Relaxed structures from a DFT study of these cases:
- tetrakis(dimethylamido)hafnium adsorbed on a full inhibitor layer of acetic acid (bound by AcOH → C2H3O2* + ½ H2; 5.2 per nm²) on bare cubic TaN(100), distorted
- the reaction [C2H3O2]* + Hf(NMe2)4 → NMe2* + [C2H3O2]Hf(NMe2)3* (Hf(NMe2)4 = tetrakis(dimethylamido)hafnium) at a full inhibitor layer of acetic acid (bound by AcOH → C2H3O2* + ½ H2; 5.2 per nm²) on bare cubic TaN(100), distorted
- the reaction Hf(NMe2)4 → C8H23HfN4* + H* (by C-H scission, on the surface's metal atoms; Hf(NMe2)4 = tetrakis(dimethylamido)hafnium) at a full inhibitor layer of acetic acid (bound by AcOH → C2H3O2* + ½ H2; 5.2 per nm²) on bare cubic TaN(100), distorted
- the reaction Hf(NMe2)4 → Hf(NMe2)3* + NMe2* (Hf(NMe2)4 = tetrakis(dimethylamido)hafnium) at a full inhibitor layer of acetic acid (bound by AcOH → C2H3O2* + ½ H2; 5.2 per nm²) on bare cubic TaN(100), distorted
- tetrakis(dimethylamido)hafnium adsorbed on a full inhibitor layer of acetic acid (bound by AcOH → C2H3O2* + ½ H2; 5.2 per nm²), less one molecule per cell, on bare cubic TaN(100), distorted
- the reaction Hf(NMe2)4 → C8H23HfN4* + H* (by C-H scission, on the surface's metal atoms; Hf(NMe2)4 = tetrakis(dimethylamido)hafnium) at a full inhibitor layer of acetic acid (bound by AcOH → C2H3O2* + ½ H2; 5.2 per nm²), less one molecule per cell, on bare cubic TaN(100), distorted
- the reaction Hf(NMe2)4 → Hf(NMe2)3* + NMe2* (Hf(NMe2)4 = tetrakis(dimethylamido)hafnium) at a full inhibitor layer of acetic acid (bound by AcOH → C2H3O2* + ½ H2; 5.2 per nm²), less one molecule per cell, on bare cubic TaN(100), distorted

They can include metastable forms and reference structures, such as a clean host or a free molecule. Learned potentials proposed many of the starting structures, and made any amorphous part.

A slab (C24H48HfN52O16Ta48, net moment 1 μB), relaxed in r2SCAN+rVV10 with the first 32 atoms held:
189
Lattice="12.4087 0 0 0 12.4087 0 0 0 30" pbc="T T F"
N 0 0 6
N 3.102 0 6
N 6.204 0 6
N 9.306 0 6
Ta 1.551 1.551 6
Ta 4.653 1.551 6
Ta 7.755 1.551 6
Ta 10.858 1.551 6
N 0 3.102 6
N 3.102 3.102 6
N 6.204 3.102 6
N 9.306 3.102 6
Ta 1.551 4.653 6
Ta 4.653 4.653 6
Ta 7.755 4.653 6
Ta 10.858 4.653 6
N 0 6.204 6
N 3.102 6.204 6
N 6.204 6.204 6
N 9.306 6.204 6
Ta 1.551 7.755 6
Ta 4.653 7.755 6
Ta 7.755 7.755 6
Ta 10.858 7.755 6
N 0 9.306 6
N 3.102 9.306 6
N 6.204 9.306 6
N 9.306 9.306 6
Ta 1.551 10.858 6
Ta 4.653 10.858 6
Ta 7.755 10.858 6
Ta 10.858 10.858 6
N 1.515 7.949 8.03
N 4.625 1.375 8.076
N 10.857 1.38 8.077
N 1.553 1.74 8.065
N 7.775 1.712 8.083
Ta 3.242 3.144 8.116
Ta 9.482 3.11 8.137
N 7.75 4.455 8.066
N 4.663 4.839 8.075
N 10.865 4.838 8.058
Ta 9.129 6.198 8.134
N 4.707 7.556 8.072
N 10.845 7.579 8.054
N 7.736 7.924 8.075
N 1.542 10.667 8.081
N 7.731 10.662 8.075
N 4.63 11.016 8.069
N 10.872 11.037 8.074
Ta 2.912 12.406 8.13
Ta 9.144 12.37 8.125
N 1.566 4.537 8.201
Ta 0.172 6.21 8.169
Ta 2.945 6.236 8.189
Ta 3.262 9.263 8.151
Ta 9.463 9.3 8.16
Ta 0.154 0.01 8.274
Ta 6.045 3.086 8.259
Ta 12.286 3.127 8.277
Ta 6.373 6.184 8.277
Ta 6.037 9.293 8.277
Ta 12.234 9.313 8.256
Ta 6.343 12.399 8.26
Ta 1.567 7.698 10.234
N 9.349 0.009 10.297
Ta 1.509 1.442 10.299
Ta 7.685 1.449 10.289
Ta 4.731 1.596 10.28
Ta 10.943 1.67 10.293
N 3.079 3.088 10.277
N 9.265 3.086 10.304
Ta 4.736 4.534 10.295
Ta 10.929 4.573 10.275
Ta 7.749 4.735 10.288
N 9.386 6.205 10.313
Ta 7.703 7.658 10.296
Ta 4.694 7.804 10.293
Ta 10.896 7.863 10.257
N 3.047 9.325 10.333
N 9.242 9.305 10.321
Ta 4.691 10.74 10.298
Ta 10.896 10.781 10.291
Ta 1.46 10.904 10.294
Ta 7.69 10.95 10.289
N 3.135 12.386 10.3
N 3.087 6.087 10.398
N 0.002 6.164 10.354
N 0.144 3.12 10.54
N 6.353 3.094 10.469
N 6.091 6.182 10.492
N 0.099 9.296 10.46
N 6.314 9.281 10.49
N 6.072 12.379 10.5
N 12.282 12.405 10.499
Ta 1.583 4.567 10.85
H 2.081 3.67 12.249
O 1.505 7.683 12.342
O 1.606 1.063 12.388
O 7.79 1.122 12.392
O 4.726 1.926 12.375
O 10.831 2.004 12.394
O 4.808 4.176 12.396
O 10.781 4.258 12.374
O 7.793 5.062 12.389
O 7.76 7.318 12.395
O 4.602 8.143 12.387
O 10.78 8.166 12.364
O 4.619 10.4 12.396
O 10.773 10.423 12.382
O 1.582 11.217 12.383
O 7.795 11.275 12.389
O 1.097 5.511 12.696
C 4.959 3.04 12.937
C 10.638 9.289 12.935
C 10.74 3.135 12.959
C 7.735 6.188 12.97
C 4.581 9.27 12.969
C 1.665 12.343 12.959
C 7.849 12.402 12.967
C 1.098 6.724 13.054
H 6.619 2.947 14.176
C 5.534 3.001 14.316
H 2.771 3.492 14.321
H 3.578 5.852 14.305
C 10.513 3.139 14.441
C 0.608 7.027 14.436
C 10.205 9.29 14.37
H 9.133 9.508 14.367
C 1.899 12.352 14.438
C 7.565 6.18 14.458
C 4.491 9.248 14.465
C 8.048 12.397 14.452
H 2.938 0.241 14.602
H 9.441 3.001 14.609
H 12.078 6.496 14.599
H 0.472 8.098 14.561
H 9.125 12.34 14.638
H 6.491 6.079 14.657
H 10.37 8.321 14.832
H 3.549 8.776 14.752
H 1.263 0.692 14.91
H 7.668 0.905 14.897
H 5.206 2.115 14.858
H 11.038 2.308 14.909
H 5.293 3.91 14.861
H 10.818 4.089 14.876
H 8.073 5.325 14.901
H 7.916 7.113 14.894
H 5.298 8.629 14.862
H 10.708 10.082 14.923
H 4.546 10.255 14.873
H 1.734 11.366 14.868
H 7.576 11.524 14.9
H 1.367 4.257 15.047
H 1.348 6.665 15.157
C 2.328 3.785 15.279
C 3.651 5.781 15.386
H 2.123 2.872 15.851
H 4.24 6.499 15.941
N 3.192 4.674 16.049
H 4.423 0.503 16.457
H 6.195 4.829 17.016
H 6.615 1.459 17.143
H 2.947 1.139 17.203
C 4.005 0.928 17.384
H 6.295 6.515 17.523
N 4.714 2.119 17.802
Hf 3.774 3.936 17.894
H 0.997 5.161 17.926
C 6.211 5.485 17.899
C 6.109 1.83 18.049
H 4.054 0.139 18.15
H 6.64 2.723 18.388
H 0.025 3.769 18.436
H 7.132 5.254 18.455
C 0.851 4.436 18.73
N 5.022 5.294 18.708
H 6.231 1.057 18.823
N 2.072 3.695 18.979
H 0.521 4.984 19.625
H 5.014 7.217 19.58
H 1.089 1.993 19.765
C 4.993 6.155 19.866
C 1.893 2.701 20.017
H 2.811 2.126 20.163
H 4.085 5.979 20.444
H 5.857 5.979 20.524
H 1.627 3.161 20.98

A slab (C24H48HfN52O16Ta48), relaxed in r2SCAN+rVV10 with the first 32 atoms held:
189
Lattice="12.4087 0 0 0 12.4087 0 0 0 30" pbc="T T F"
N 0 0 6
N 3.102 0 6
N 6.204 0 6
N 9.306 0 6
Ta 1.551 1.551 6
Ta 4.653 1.551 6
Ta 7.755 1.551 6
Ta 10.858 1.551 6
N 0 3.102 6
N 3.102 3.102 6
N 6.204 3.102 6
N 9.306 3.102 6
Ta 1.551 4.653 6
Ta 4.653 4.653 6
Ta 7.755 4.653 6
Ta 10.858 4.653 6
N 0 6.204 6
N 3.102 6.204 6
N 6.204 6.204 6
N 9.306 6.204 6
Ta 1.551 7.755 6
Ta 4.653 7.755 6
Ta 7.755 7.755 6
Ta 10.858 7.755 6
N 0 9.306 6
N 3.102 9.306 6
N 6.204 9.306 6
N 9.306 9.306 6
Ta 1.551 10.858 6
Ta 4.653 10.858 6
Ta 7.755 10.858 6
Ta 10.858 10.858 6
Ta 2.927 0.014 8.124
Ta 9.122 0 8.123
N 4.659 1.393 8.098
N 10.855 1.369 8.073
N 1.529 1.734 8.087
N 7.73 1.738 8.089
Ta 3.254 3.109 8.134
Ta 9.464 3.097 8.137
N 1.532 4.475 8.073
N 7.737 4.457 8.07
N 4.652 4.801 8.132
N 10.848 4.834 8.074
Ta 9.118 6.197 8.132
N 4.657 7.574 8.055
N 10.855 7.566 8.065
N 1.541 7.927 8.07
N 7.736 7.94 8.057
Ta 9.473 9.296 8.139
N 1.542 10.684 8.07
N 7.742 10.672 8.066
N 4.645 11.038 8.063
N 10.85 11.037 8.07
Ta 2.949 6.19 8.156
Ta 6.352 6.189 8.22
Ta 3.258 9.299 8.152
Ta 0.143 0.005 8.275
Ta 6.355 0.003 8.259
Ta 12.245 3.104 8.275
Ta 0.15 6.204 8.267
Ta 6.039 9.308 8.264
Ta 12.246 9.306 8.262
Ta 6.04 3.116 8.38
Ta 7.698 7.718 10.245
N 9.324 0.01 10.293
Ta 1.458 1.439 10.305
Ta 7.655 1.491 10.299
Ta 4.659 1.608 10.307
Ta 10.894 1.643 10.287
N 3.065 3.133 10.33
N 9.249 3.103 10.311
Ta 10.925 4.56 10.282
Ta 1.493 4.726 10.302
Ta 7.732 4.751 10.28
N 9.351 6.224 10.277
Ta 1.492 7.665 10.287
Ta 4.686 7.844 10.271
Ta 10.896 7.853 10.277
N 3.034 9.302 10.334
N 9.247 9.324 10.314
Ta 4.688 10.761 10.277
Ta 10.901 10.771 10.283
Ta 1.475 10.91 10.275
Ta 7.69 10.943 10.269
N 3.116 12.385 10.298
N 3.145 6.192 10.359
N 6.112 6.225 10.43
N 0.112 3.087 10.503
Ta 4.77 4.559 10.548
N 12.266 6.209 10.466
N 0.1 9.295 10.486
N 6.305 9.315 10.481
N 6.071 12.392 10.473
N 12.26 12.395 10.488
N 6.31 3.082 10.627
O 7.825 7.443 12.343
O 1.428 1.029 12.413
O 7.794 1.112 12.409
O 4.37 1.566 12.382
O 10.739 1.974 12.395
O 10.772 4.232 12.388
O 1.341 5.074 12.411
O 7.985 5.196 12.356
O 1.405 7.328 12.401
O 4.667 8.183 12.371
O 10.796 8.189 12.394
O 4.646 10.432 12.382
O 10.811 10.447 12.387
O 1.504 11.186 12.369
O 7.802 11.263 12.381
N 4.935 4.5 12.594
H 3.586 6.091 12.831
H 6.464 3.073 12.942
C 10.585 3.107 12.942
C 1.135 6.21 12.937
C 8.04 6.33 12.91
C 4.694 9.303 12.955
C 10.742 9.32 12.963
C 1.355 12.299 12.959
C 7.912 12.385 12.958
C 4.2 5.406 13.404
C 5.867 3.815 13.462
C 4.089 1.485 13.581
H 5.183 12.081 13.757
H 6.538 4.526 13.95
H 3.489 4.85 14.087
H 11.845 5.938 14.108
H 4.86 5.994 14.061
O 3.302 2.321 14.18
H 8.963 3.215 14.247
C 10.05 3.125 14.341
H 5.344 3.317 14.296
C 0.477 6.228 14.283
C 4.732 0.417 14.406
C 8.444 6.386 14.354
H 9.531 6.505 14.37
C 10.525 9.342 14.447
C 1.022 12.241 14.419
C 8.265 12.361 14.417
H 12.357 0.031 14.5
C 4.771 9.292 14.453
H 9.352 12.252 14.476
H 9.448 9.435 14.617
H 0.514 7.223 14.718
H 7.999 7.252 14.841
H 5.109 8.321 14.804
H 5.438 10.079 14.801
H 1.228 11.249 14.817
H 7.98 0.881 14.906
H 10.278 2.199 14.862
H 10.418 3.989 14.892
H 8.19 5.468 14.879
H 10.87 8.421 14.91
H 3.775 9.489 14.86
H 11.016 10.207 14.89
H 7.812 11.501 14.909
H 1.548 0.603 14.98
H 5.493 0.893 15.03
H 0.925 5.498 14.958
H 0.631 3.03 15.088
H 3.159 6.773 15.107
H 4.003 12.359 15.071
Hf 3.227 3.369 15.953
H 12.212 1.836 16.07
C 0.43 2.734 16.13
C 3.133 6.685 16.19
H 2.25 7.238 16.547
H 12.242 3.531 16.599
N 3.094 5.31 16.625
H 4.015 7.204 16.597
N 1.659 2.474 16.856
N 4.791 2.736 17.061
H 6.852 3.201 17.054
H 5.761 4.598 17.053
H 4.08 0.775 17.334
H 5.845 0.907 17.271
C 5.9 3.589 17.446
C 4.926 1.405 17.616
C 2.893 5.287 18.071
H 0.876 1.038 18.184
C 1.415 1.997 18.194
H 1.925 5.725 18.354
H 5.997 3.654 18.539
H 2.926 4.27 18.473
H 3.68 5.861 18.584
H 4.971 1.439 18.715
H 2.355 1.848 18.728
H 0.804 2.705 18.777

A slab (C16H24N48O16Ta48), relaxed in r2SCAN+rVV10 with the first 32 atoms held:
152
Lattice="12.4087 0 0 0 12.4087 0 0 0 22.5" pbc="T T F"
N 0 0 6
N 3.102 0 6
N 6.204 0 6
N 9.306 0 6
Ta 1.551 1.551 6
Ta 4.653 1.551 6
Ta 7.755 1.551 6
Ta 10.858 1.551 6
N 0 3.102 6
N 3.102 3.102 6
N 6.204 3.102 6
N 9.306 3.102 6
Ta 1.551 4.653 6
Ta 4.653 4.653 6
Ta 7.755 4.653 6
Ta 10.858 4.653 6
N 0 6.204 6
N 3.102 6.204 6
N 6.204 6.204 6
N 9.306 6.204 6
Ta 1.551 7.755 6
Ta 4.653 7.755 6
Ta 7.755 7.755 6
Ta 10.858 7.755 6
N 0 9.306 6
N 3.102 9.306 6
N 6.204 9.306 6
N 9.306 9.306 6
Ta 1.551 10.858 6
Ta 4.653 10.858 6
Ta 7.755 10.858 6
Ta 10.858 10.858 6
Ta 0.162 0.005 8.131
N 4.641 1.377 8.078
N 10.843 1.374 8.075
N 1.549 1.736 8.076
N 7.75 1.73 8.078
Ta 6.03 3.107 8.132
Ta 12.231 3.106 8.135
N 1.548 4.479 8.076
N 7.756 4.477 8.073
N 4.636 4.834 8.079
N 10.844 4.836 8.076
Ta 0.16 6.211 8.134
Ta 6.361 6.203 8.132
N 4.64 7.582 8.078
N 10.841 7.578 8.075
N 1.55 7.941 8.075
N 7.753 7.934 8.078
Ta 6.031 9.309 8.133
Ta 12.232 9.308 8.133
N 1.548 10.681 8.077
N 7.757 10.68 8.073
N 4.638 11.037 8.078
N 10.845 11.04 8.077
Ta 6.362 12.406 8.133
Ta 2.941 0.003 8.275
Ta 9.146 0.002 8.277
Ta 3.245 3.106 8.282
Ta 9.451 3.103 8.275
Ta 2.941 6.21 8.274
Ta 9.145 6.206 8.281
Ta 3.246 9.31 8.284
Ta 9.452 9.309 8.276
N 6.142 0.011 10.305
N 12.35 0.003 10.302
Ta 1.591 1.476 10.293
Ta 7.804 1.465 10.296
Ta 10.784 1.639 10.292
Ta 4.573 1.651 10.299
N 0.024 3.109 10.31
N 6.232 3.108 10.304
Ta 4.573 4.576 10.297
Ta 10.78 4.567 10.293
Ta 1.595 4.744 10.295
Ta 7.793 4.747 10.293
N 6.142 6.214 10.307
N 12.348 6.209 10.305
Ta 1.59 7.681 10.293
Ta 7.802 7.669 10.296
Ta 10.782 7.842 10.292
Ta 4.576 7.856 10.3
N 0.024 9.314 10.308
N 6.233 9.313 10.306
Ta 4.576 10.781 10.297
Ta 10.779 10.772 10.294
Ta 1.597 10.948 10.296
Ta 7.794 10.952 10.291
N 3.206 0.011 10.507
N 9.413 0.002 10.504
N 2.96 3.111 10.514
N 9.163 3.106 10.499
N 3.204 6.216 10.505
N 9.412 6.205 10.505
N 2.961 9.316 10.513
N 9.163 9.311 10.498
O 1.469 1.137 12.386
O 7.724 1.129 12.399
O 4.697 1.987 12.393
O 10.849 1.974 12.395
O 4.698 4.243 12.39
O 10.845 4.231 12.398
O 1.469 5.087 12.388
O 7.726 5.078 12.396
O 1.467 7.344 12.386
O 7.735 7.334 12.399
O 4.682 8.194 12.395
O 10.848 8.177 12.395
O 10.846 10.434 12.396
O 4.684 10.45 12.391
O 1.475 11.289 12.39
O 7.718 11.281 12.392
C 1.39 0.009 12.959
C 4.781 3.115 12.963
C 10.827 3.101 12.973
C 1.376 6.216 12.956
C 7.758 6.205 12.974
C 4.735 9.323 12.968
C 10.828 9.305 12.972
C 7.729 12.407 12.973
C 1.112 0.01 14.431
C 5.059 3.118 14.435
C 1.069 6.216 14.423
C 10.722 3.099 14.469
C 7.881 6.194 14.468
H 12.388 6.19 14.516
C 4.909 9.315 14.457
C 10.727 9.31 14.468
H 0.025 12.396 14.549
C 7.796 12.402 14.47
H 6.147 3.119 14.551
H 9.658 3.113 14.722
H 8.93 5.995 14.707
H 5.936 9.006 14.67
H 9.669 9.42 14.724
H 8.851 0.061 14.752
H 1.491 0.918 14.895
H 7.277 0.858 14.88
H 4.663 2.22 14.904
H 11.163 2.195 14.884
H 4.662 4.018 14.9
H 11.188 3.988 14.889
H 1.476 5.327 14.902
H 7.28 5.392 14.894
H 1.433 7.126 14.894
H 7.601 7.156 14.891
H 11.091 8.374 14.884
H 4.243 8.579 14.905
H 11.268 10.158 14.885
H 4.736 10.304 14.873
H 1.527 11.529 14.901
H 7.388 11.477 14.871

A slab (C24H48HfN52O16Ta48), relaxed in r2SCAN+rVV10 with the first 32 atoms held:
189
Lattice="12.4087 0 0 0 12.4087 0 0 0 30" pbc="T T F"
N 0 0 6
N 3.102 0 6
N 6.204 0 6
N 9.306 0 6
Ta 1.551 1.551 6
Ta 4.653 1.551 6
Ta 7.755 1.551 6
Ta 10.858 1.551 6
N 0 3.102 6
N 3.102 3.102 6
N 6.204 3.102 6
N 9.306 3.102 6
Ta 1.551 4.653 6
Ta 4.653 4.653 6
Ta 7.755 4.653 6
Ta 10.858 4.653 6
N 0 6.204 6
N 3.102 6.204 6
N 6.204 6.204 6
N 9.306 6.204 6
Ta 1.551 7.755 6
Ta 4.653 7.755 6
Ta 7.755 7.755 6
Ta 10.858 7.755 6
N 0 9.306 6
N 3.102 9.306 6
N 6.204 9.306 6
N 9.306 9.306 6
Ta 1.551 10.858 6
Ta 4.653 10.858 6
Ta 7.755 10.858 6
Ta 10.858 10.858 6
Ta 9.12 0.009 8.131
N 4.656 1.41 8.133
N 10.849 1.374 8.077
N 1.54 1.734 8.083
N 7.743 1.749 8.073
Ta 3.256 3.102 8.136
Ta 9.467 3.112 8.133
N 1.53 4.472 8.091
N 7.73 4.465 8.093
N 4.668 4.81 8.106
N 10.864 4.834 8.077
Ta 2.932 6.187 8.123
Ta 9.128 6.2 8.119
N 4.654 7.573 8.067
N 10.855 7.576 8.069
N 1.548 7.927 8.066
N 7.746 7.935 8.069
Ta 3.268 9.311 8.138
Ta 9.477 9.316 8.136
N 1.549 10.69 8.059
N 7.743 10.674 8.058
N 4.661 11.039 8.057
N 10.857 11.051 8.064
Ta 2.956 0.024 8.151
Ta 6.356 0.016 8.225
Ta 0.153 0.008 8.267
Ta 12.254 3.102 8.285
Ta 0.146 6.199 8.279
Ta 6.356 6.197 8.277
Ta 6.049 9.306 8.268
Ta 12.25 9.311 8.253
Ta 6.047 3.087 8.389
Ta 1.487 1.456 10.319
Ta 7.717 1.461 10.288
Ta 10.926 1.642 10.286
N 3.076 3.086 10.332
N 9.255 3.099 10.307
Ta 4.682 4.626 10.313
Ta 10.911 4.553 10.293
Ta 7.673 4.715 10.302
Ta 1.467 4.755 10.31
N 3.124 6.227 10.296
N 9.341 6.197 10.277
Ta 1.486 7.691 10.267
Ta 7.702 7.675 10.269
Ta 10.91 7.848 10.278
Ta 4.692 7.854 10.273
N 3.039 9.31 10.305
N 9.257 9.296 10.311
Ta 4.698 10.771 10.267
Ta 10.905 10.766 10.271
Ta 1.495 10.934 10.264
Ta 7.7 10.9 10.25
N 9.346 12.397 10.279
N 3.147 0.014 10.352
N 6.106 12.391 10.435
N 0.125 3.104 10.519
N 6.094 6.236 10.509
N 12.265 6.215 10.49
N 0.109 9.312 10.473
N 6.31 9.295 10.5
N 12.271 12.399 10.472
Ta 4.76 1.648 10.58
N 6.308 3.132 10.644
O 7.816 11.188 12.347
O 1.354 1.047 12.442
O 7.933 1.03 12.371
O 10.756 1.952 12.388
O 10.742 4.21 12.41
O 4.355 4.737 12.421
O 7.913 5.105 12.411
O 1.397 5.168 12.425
O 1.498 7.42 12.363
O 7.922 7.362 12.369
O 4.519 8.171 12.376
O 10.835 8.186 12.394
O 4.576 10.417 12.358
O 10.819 10.444 12.383
O 1.463 11.204 12.36
N 4.901 1.698 12.599
H 3.616 0.052 12.847
C 10.554 3.074 12.942
H 6.338 3.212 12.936
C 8.12 6.243 12.929
C 1.267 6.314 12.941
C 4.44 9.304 12.936
C 7.995 12.303 12.922
C 10.771 9.318 12.961
C 1.259 12.303 12.958
C 4.216 0.735 13.433
H 5.822 6.624 13.433
C 5.76 2.465 13.47
C 4.362 5.078 13.602
H 4.945 0.127 13.998
H 6.458 1.807 13.998
H 3.575 1.25 14.17
H 8.872 3.049 14.171
C 5.401 5.97 14.188
H 12.05 6.256 14.24
H 9.756 6.368 14.223
H 5.16 2.947 14.255
C 9.958 3.043 14.318
C 8.67 6.289 14.323
C 0.722 6.408 14.332
O 3.491 4.603 14.446
C 4.162 9.324 14.412
C 10.565 9.329 14.447
H 9.451 12.121 14.418
C 0.867 12.2 14.401
C 8.365 12.247 14.375
H 12.268 0.2 14.506
H 0.15 3.657 14.65
H 6.181 5.316 14.591
H 3.404 8.576 14.647
H 9.487 9.35 14.625
H 0.899 7.398 14.748
H 3.834 10.314 14.721
H 0.88 11.159 14.718
H 10.23 2.128 14.839
H 1.558 2.634 14.794
H 8.309 7.174 14.845
H 8.102 0.759 14.891
H 10.239 3.921 14.894
H 8.437 5.383 14.876
H 10.973 8.432 14.907
H 11 10.224 14.888
H 7.901 11.385 14.852
H 1.538 0.382 15.023
H 1.117 5.627 14.977
H 4.985 6.551 15.01
H 5.077 9.065 14.952
C 0.716 3.053 15.369
H 0.097 2.21 15.693
H 5.789 1.371 16.23
Hf 3.164 3.97 16.34
H 3.63 0.17 16.549
N 1.18 3.837 16.506
H 2.722 6.769 16.51
H 5.876 3.089 16.632
H 11.891 5.079 16.662
C 5.424 2.133 16.932
N 3.975 2.219 16.929
H 4.211 7.408 17.221
C 3.361 0.956 17.271
H 2.274 1.053 17.284
C 0.112 4.419 17.276
C 3.368 6.723 17.396
N 3.817 5.364 17.641
H 11.864 3.644 17.696
H 5.808 1.89 17.933
H 0.518 5.005 18.102
H 2.79 7.119 18.243
H 3.682 0.612 18.265
H 5.59 5.89 18.663
C 4.687 5.276 18.792
H 4.997 4.243 18.957
H 4.183 5.627 19.704

A slab (C22H45HfN52O14Ta48), relaxed in r2SCAN+rVV10 with the first 32 atoms held:
182
Lattice="12.4087 0 0 0 12.4087 0 0 0 27.5" pbc="T T F"
N 0 0 6
N 3.102 0 6
N 6.204 0 6
N 9.306 0 6
Ta 1.551 1.551 6
Ta 4.653 1.551 6
Ta 7.755 1.551 6
Ta 10.858 1.551 6
N 0 3.102 6
N 3.102 3.102 6
N 6.204 3.102 6
N 9.306 3.102 6
Ta 1.551 4.653 6
Ta 4.653 4.653 6
Ta 7.755 4.653 6
Ta 10.858 4.653 6
N 0 6.204 6
N 3.102 6.204 6
N 6.204 6.204 6
N 9.306 6.204 6
Ta 1.551 7.755 6
Ta 4.653 7.755 6
Ta 7.755 7.755 6
Ta 10.858 7.755 6
N 0 9.306 6
N 3.102 9.306 6
N 6.204 9.306 6
N 9.306 9.306 6
Ta 1.551 10.858 6
Ta 4.653 10.858 6
Ta 7.755 10.858 6
Ta 10.858 10.858 6
Ta 9.141 0.003 8.13
N 4.65 1.365 8.088
N 10.867 1.374 8.088
N 1.553 1.734 8.093
N 7.741 1.718 8.079
Ta 3.284 3.107 8.128
Ta 9.465 3.094 8.127
N 1.544 4.466 8.074
N 7.751 4.473 8.077
N 4.663 4.837 8.069
N 10.855 4.822 8.078
Ta 2.928 6.196 8.136
Ta 9.137 6.207 8.129
N 4.661 7.567 8.068
N 10.855 7.579 8.083
N 1.549 7.931 8.079
N 7.748 7.933 8.073
Ta 3.283 9.296 8.129
Ta 9.465 9.313 8.128
N 1.545 10.661 8.085
N 7.746 10.69 8.089
N 4.656 11.036 8.091
N 10.864 11.029 8.085
Ta 2.938 12.397 8.149
Ta 6.053 3.097 8.271
Ta 12.253 3.109 8.289
Ta 0.147 6.201 8.266
Ta 6.358 6.202 8.276
Ta 6.055 9.306 8.276
Ta 12.253 9.289 8.289
Ta 0.134 12.403 8.275
Ta 6.341 12.406 8.306
Ta 1.487 1.5 10.197
Ta 1.5 10.909 10.196
Ta 7.695 1.444 10.301
Ta 10.923 1.64 10.303
Ta 4.711 1.651 10.312
N 3.055 3.106 10.31
N 9.255 3.09 10.296
Ta 10.912 4.54 10.3
Ta 4.706 4.585 10.279
Ta 1.486 4.725 10.287
Ta 7.679 4.739 10.292
N 3.127 6.208 10.302
N 9.347 6.193 10.297
Ta 1.475 7.683 10.292
Ta 7.691 7.652 10.291
Ta 4.706 7.842 10.281
Ta 10.922 7.839 10.298
N 3.056 9.3 10.311
N 9.257 9.303 10.293
Ta 10.918 10.746 10.301
Ta 4.714 10.773 10.313
Ta 7.681 10.957 10.31
N 9.363 12.399 10.302
N 3.092 0.006 10.374
N 6.06 0.006 10.544
N 0.124 3.095 10.547
N 6.321 3.096 10.498
N 6.073 6.209 10.498
N 12.282 6.194 10.495
N 0.122 9.309 10.547
N 6.327 9.308 10.503
N 12.35 12.4 10.556
O 7.861 1.135 12.398
H 2.169 1.315 12.438
O 4.622 2.039 12.425
O 10.783 1.977 12.411
O 10.794 4.231 12.402
O 4.628 4.295 12.372
O 1.596 5.072 12.394
O 7.771 5.063 12.391
O 1.588 7.331 12.395
O 7.781 7.319 12.399
O 4.636 8.135 12.381
O 10.749 8.143 12.389
O 4.631 10.391 12.426
O 10.724 10.399 12.416
H 2.222 11.048 12.353
O 7.848 11.288 12.413
H 0.469 11.121 12.85
H 0.431 1.153 12.939
C 8.023 0.011 12.96
C 10.747 3.109 12.984
C 4.631 3.181 12.976
C 1.667 6.201 12.964
C 7.816 6.189 12.971
C 4.646 9.249 12.981
C 10.576 9.261 12.96
C 1.505 11.135 13.205
C 1.468 1.142 13.289
H 1.678 10.224 13.784
H 1.612 2.017 13.935
N 1.803 12.321 13.976
H 9.642 0.013 14.271
H 8.997 9.14 14.314
C 8.551 0.024 14.361
C 1.919 6.205 14.442
C 10.087 9.22 14.374
H 5.014 12.169 14.389
C 10.615 3.115 14.478
C 4.681 3.241 14.472
C 7.968 6.173 14.462
C 4.704 9.212 14.479
H 3 6.29 14.584
H 9.552 3.036 14.72
H 9.038 6.127 14.684
H 5.736 3.264 14.762
H 4.212 4.157 14.827
H 4.517 8.205 14.845
H 5.704 9.529 14.786
H 8.257 0.932 14.881
H 11.13 2.257 14.911
H 4.229 2.358 14.922
H 10.996 4.048 14.889
H 1.579 5.277 14.898
H 7.495 5.289 14.883
H 1.448 7.069 14.909
H 7.561 7.081 14.904
H 10.467 8.338 14.887
H 3.993 9.916 14.913
H 10.339 10.13 14.91
H 8.238 11.548 14.91
H 5.953 0.949 15.3
C 5.336 0.046 15.392
H 0.415 9.2 15.724
H 12.328 10.89 15.8
H 5.989 11.664 15.79
Hf 2.223 12.336 15.968
H 2.356 2.887 16.191
N 4.205 0.268 16.268
H 0.659 3.353 16.384
C 0.432 10.096 16.363
N 1.782 10.501 16.696
C 1.472 2.755 16.824
H 2.577 8.55 16.84
N 1.117 1.356 16.936
H 12.233 9.885 17.256
H 11.496 1.702 17.43
C 2.509 9.485 17.417
H 5.157 1.728 17.475
C 4.628 0.766 17.564
H 3.525 9.824 17.627
C 12.384 1.167 17.802
H 1.707 3.197 17.805
H 12.127 0.108 17.881
H 5.312 0.064 18.065
H 3.768 0.921 18.224
H 2.024 9.24 18.374
H 0.169 1.538 18.821
